TcF₆ (Pnma) by r2SCAN+rVV10 => nearest neighbours (Tc–F) 1.82 Å
Pd₅CrP (P4/mmm) by r²SCAN => bulk modulus 171 GPa
Ta2RhPt (Cmmm) by r²SCAN => permittivity at 633 nm (ε1) 4.0, permittivity at 633 nm (ε2) 32
GaAgBa₃ (C2/m) by r²SCAN => states at the Fermi level 0.79 per eV per atom